DFT results

crystal	space group	method	result
Rb2KAsO4	I-42m	r²SCAN	distance between the nearest arsenic and oxygen atoms 1.70 Å; distance between the nearest rubidium and oxygen atoms 2.75 Å; distance between the nearest potassium and oxygen atoms 2.86 Å
Sc2Se3	Fddd	r2SCAN shifted to the HSE06 gap	calculated blueshift of the absorption onset from the bandgap 0.85 eV; direct optical absorption onset E_onset at 10 μm⁻¹ 2.64 eV; 589 nm absorption coefficient due to k-conserving transitions 0.054 per μm; ideal PCE at 0.5 μm absorber thickness (direct transitions only) 10.3 %
Y4Ni2Ru	C2/m, monoclinic	r²SCAN	Fermi-level DOS projected onto Y 4d orbitals (per eV per Y atom) 0.73; Fermi-level DOS projected onto Ni 3d orbitals (per eV per Ni atom) 0.33; Fermi-level DOS projected onto Ru 4d orbitals (per eV per Ru atom) 0.20
C11H8N2S	P2_1, monoclinic	r2SCAN+rVV10	average QTAIM atomic volume of C 10.9 Å3; average QTAIM atomic volume of H 6.4 Å3; average QTAIM atomic volume of N 12.9 Å3; average QTAIM atomic volume of S 26.2 Å3
C20H22Br2I2N8O4S2	P-1, triclinic	r2SCAN+rVV10	shortest I–I distance 2.78 Å
LaYPdPt	Amm2, orthorhombic	r²SCAN	L* value 74; CIELAB red-green coordinate a* 1; CIELAB yellow-blue coordinate b* 2; CIELAB chroma C* 2
(H3O)2SO4·6H2O	Cc, monoclinic	r2SCAN+rVV10	formation energy per atom -1.12 eV per atom
SrLa5N6	C2/m, monoclinic	r²SCAN	bulk modulus K 113 GPa